r²SCAN gives SnGeS3Se (space group P1) a cell parameter a of 5.835 Å, a unit-cell edge length b of 5.942 Å and a c-axis lattice parameter of 6.272 Å.
GGA-PBEsol predicts that a N substitutional on O in BCT-zinc monoxide (1-in-16 doping, with +3% equibiaxial strain parallel to (001)) has a cell parameter a of 5.693 Å, a c-axis lattice parameter of 3.121 Å, a ⟨d⟩ from the doped site to its 4 NNs of 1.936 Å and a volume change per atom of -0.478 %.
GGA-PBEsol predicts that C substituting for B in CrB (space group Cmcm) (1 in 12) has a cell parameter a of 2.896 Å, a unit-cell edge length b of 7.749 Å, a c-axis lattice parameter of 2.883 Å, a ⟨d⟩ from the doped site to its 2 NNs of 1.724 Å and a volume change per atom of -0.638 %.
r²SCAN gives Ta substituting for V in Zr3VC4 (space group Pm-3m) (1 in 4) a cell parameter a of 4.610 Å, a ⟨d⟩ from the doped site to its 6 NNs of 2.310 Å and a volume change per atom of 0.797 %.